{"compound": "wurtzite aluminium nitride", "system": "Ta atom occupying an Al lattice site (Ta_Al), charge q = 0, 2S = 2, direction-averaged", "method": "r2SCAN + T-matrix and Boltzmann transport", "remark": "this method missed its lab check; leaves out scattering by the defect's spin or reorientation", "lattice thermal conductivity κL (300 K, 1e17 defects/cm³) [W/m·K]": 340, "lattice thermal conductivity κL (300 K, 1e18 defects/cm³) [W/m·K]": 316, "κ_lat(300 K) at a defect concentration of 1×10¹⁹ cm⁻³ [W/m·K]": 236, "κph (T = 300 K, N_def = 1 × 10²⁰ cm⁻³) [W/m·K]": 104, "phonon heat conductivity for 1 × 10²¹ defects per cubic centimeter at 300 K [W/m·K]": 26.9}
{"compound": "IGZO (ZnInGaO4)", "space_group": "R3m", "system": "B atom occupying a Ga lattice site (B_Ga), ordered structure, charge state +2, off-center B, free-carrier scattering neglected, defect concentration 1 × 10²⁰ cm⁻³, directionally averaged", "method": "r2SCAN + T-matrix and Boltzmann transport", "remark": "this method missed its lab check on dopants that give free carriers; the real, disordered material conducts heat much less well", "κ_lat at 300 K with the defects modeled as pure mass disorder [W/m·K]": 24.0}
{"compound": "corundum (aluminum(III) oxide)", "system": "P atom occupying an Al lattice site (P_Al), direction-averaged, defect charge +2, carrier-phonon scattering not included", "method": "r2SCAN + T-matrix and Boltzmann transport", "remark": "this method missed its lab check on dopants that give free carriers; the defect's scattering is probably a little low", "lattice thermal conductivity κL (300 K, 1e17 defects/cm³) [W/m·K]": 39.5, "lattice thermal conductivity κL (300 K, 1e18 defects/cm³) [W/m·K]": 39.5, "κ_lat(300 K) at a defect concentration of 1×10¹⁹ cm⁻³ [W/m·K]": 39.0, "κph (T = 300 K, N_def = 1 × 10²⁰ cm⁻³) [W/m·K]": 35.2, "phonon heat conductivity for 1 × 10²¹ defects per cubic centimeter at 300 K [W/m·K]": 24.1}
{"compound": "3C-carborundum", "space_group": "F-43m", "system": "Mn atom occupying a Si lattice site (Mn_Si), charge state +1, 2 unpaired electrons, free-carrier scattering neglected, defect concentration 1 × 10²⁰ cm⁻³", "method": "r2SCAN + T-matrix and Boltzmann transport", "remark": "this method missed its lab check on dopants that give free carriers; the defect's scattering is probably a little low; leaves out scattering by the defect's spin or reorientation; may not be converged in the phonon mesh", "phonon thermal conductivity kph at 300 K for a Casimir length of 20 nm [W/m·K]": 30.2, "phonon thermal conductivity kph at 300 K for a Casimir length of 100 nm [W/m·K]": 67.8, "phonon thermal conductivity kph at 300 K for a Casimir length of 1000 nm [W/m·K]": 129}
{"compound": "elemental silicon-I", "system": "substitutional Al impurity (Al_Si), 1×10²⁰ cm⁻³ of defects in the -1 charge state, neglecting phonon-carrier scattering", "method": "PBEsol (partly with r2SCAN force constants) + T-matrix and Boltzmann transport", "remark": "the same calculation in r2SCAN missed its lab check on dopants that give free carriers", "phonon thermal conductivity kph at 300 K for a Casimir length of 20 nm [W/m·K]": 13.7, "phonon thermal conductivity kph at 300 K for a Casimir length of 100 nm [W/m·K]": 29.3, "phonon thermal conductivity kph at 300 K for a Casimir length of 1000 nm [W/m·K]": 56.0}
{"compound": "monoclinic gallium sesquioxide", "system": "C atom occupying an O lattice site (C_O), three-coordinate oxygen site adjoining two Ga-centered tetrahedra, defect charge +4, carbon displaced on relaxation, akin to a vacancy-interstitial complex, scattering by free carriers excluded, 1 × 10^20 defects per cm³, averaged over crystal directions", "method": "HSE06 (partly with r2SCAN force constants) + T-matrix and Boltzmann transport", "remark": "the same calculation in r2SCAN missed its lab check on dopants that give free carriers; the defect's scattering is probably a little low; rough, as an atom is too loosely held to be harmonic", "phonon thermal conductivity kph at 300 K for a Casimir length of 20 nm [W/m·K]": 3.85, "phonon thermal conductivity kph at 300 K for a Casimir length of 100 nm [W/m·K]": 5.11, "phonon thermal conductivity kph at 300 K for a Casimir length of 1000 nm [W/m·K]": 6.47}
{"compound": "wurtzite gallium mononitride", "space_group": "P63mc", "system": "Zr atom occupying a Ga lattice site (Zr_Ga), q = +1, defect density 1×10²⁰ cm⁻³, without phonon-carrier scattering, orientational average", "method": "PBEsol (partly with r2SCAN force constants) + T-matrix and Boltzmann transport", "remark": "the same calculation in r2SCAN missed its lab check on dopants that give free carriers; from a small supercell, whose images affect the defect strongly", "κ_lat at 300 K with the defects modeled as pure mass disorder [W/m·K]": 198}
{"compound": "zinc-blende GaAs", "space_group": "F-43m", "system": "Ca on Ga's site, charge -1, no free-carrier scattering, 1e20 defects/cm³", "method": "HSE06 (partly with r2SCAN force constants) + T-matrix and Boltzmann transport", "remark": "the same calculation in r2SCAN missed its lab check on dopants that give free carriers; the defect's scattering is probably a little low; from a small supercell, whose images affect the defect strongly", "κL (300 K, defect IFC perturbation only) [W/m·K]": 21.8}
{"compound": "wurtzite zinc monoxide", "system": "Be atom occupying a Zn lattice site (Be_Zn), neutral defects, 1 × 10²⁰ cm⁻³, directionally averaged", "method": "HSE06 (partly with r2SCAN force constants) + T-matrix and Boltzmann transport", "remark": "the same calculation in r2SCAN missed its lab check", "κ_lat at 300 K with the defects modeled as pure mass disorder [W/m·K]": 48.1, "κL (300 K, defect IFC perturbation only) [W/m·K]": 47.7}
{"compound": "bixbyite diindium trioxide", "system": "Mo atom occupying an In lattice site (Mo_In), In(C2) site, q = +3, without phonon-carrier scattering, n_def = 1e20 cm⁻³", "method": "PBEsol (partly with r2SCAN force constants) + T-matrix and Boltzmann transport", "remark": "the same calculation in r2SCAN missed its lab check on dopants that give free carriers; the defect's scattering is probably a little low", "phonon thermal conductivity kph at 300 K for a Casimir length of 20 nm [W/m·K]": 3.04, "phonon thermal conductivity kph at 300 K for a Casimir length of 100 nm [W/m·K]": 4.83, "phonon thermal conductivity kph at 300 K for a Casimir length of 1000 nm [W/m·K]": 8.07}
{"compound": "diamond (carbon)", "system": "substitutional In impurity (In_C), 1×10²⁰ cm⁻³ of defects in the -1 charge state, neglecting phonon-carrier scattering", "method": "PBEsol (partly with r2SCAN force constants) + T-matrix and Boltzmann transport", "remark": "the same calculation in r2SCAN missed its lab check on dopants that give free carriers; from a small supercell, whose images affect the defect strongly", "κ_lat at 300 K with the defects modeled as pure mass disorder [W/m·K]": 532, "κL (300 K, defect IFC perturbation only) [W/m·K]": 870}
{"compound": "β-Si3N4", "space_group": "P63/m", "system": "B on Si's site, charge -1, no free-carrier scattering, 1e20 defects/cm³, averaged over directions", "method": "HSE06 (partly with r2SCAN force constants) + T-matrix and Boltzmann transport", "remark": "the same calculation in r2SCAN missed its lab check on dopants that give free carriers; the defect's scattering is probably a little low; this method makes the pure crystal's conductivity far too high", "κL (300 K, defect IFC perturbation only) [W/m·K]": 176}